Calculated properties

At the one-shot HSE06 on r²SCAN+rVV10 orbitals and geometries level, a free-standing (110) film of 6 cation layers cut from tetragonal (P42/nmc) HfO2 (indexed on a 3.6 × 3.6 × 5.2 Å cell, with 1 × (O replaced by 2 F) on each face per 26 Å² cell) (remark: not checked against measurements; it may have no barrier to the lower form; only metastable; the k-mesh can miss a band edge) shows an electron affinity from the bulk band edge for the surface with the higher vacuum level of 3.07 eV and an electron affinity E$_{vac}$ − E$_{C}$ (bulk E$_{C}$, lower of the two faces' vacuum levels) of 2.94 eV.
According to r²SCAN ΔSCF, an O atom (neighbours Ga at 1.88 Å (which has 4 O), In at 2.19 Å (6 O), In at 2.21 Å (5 O), In at 2.43 Å (5 O); 3.59 Å from the defect) at interstitial H (charge -1; as H on metal; nearest metals In at 1.9 Å, In at 2.2 Å, In at 2.5 Å, In at 3.4 Å and In at 3.6 Å) in amorphous In-Ga-Zn oxide (In:Ga:Zn = 10:1:1) (remark: not checked against measurements; a learned potential made the glass; usually not the lowest form at this charge; includes a lasting rearrangement of the glass; without the cell's charged background, about 0.2 eV higher per unit of positive charge) has an O 1s core-level binding energy shift relative to the O average in the defect-free film of 0.02 eV.
According to PBEsol + defect scattering theory, orthorhombic NiSi [Pnma, #62] (remark: not checked against measurements; this defect holds the excess only above a site fraction of about 2e-02 at 400 °C) has a ρ$_{0}$ per at.% excess Si (dilute limit, Si_Ni antisites) of 21.8 μΩ·cm.
At the ωB97X-D3(BJ) level, gaseous MgH⁻ (singlet, anion of: magnesium monohydride) shows a Mg–H separation of 1.882 Å.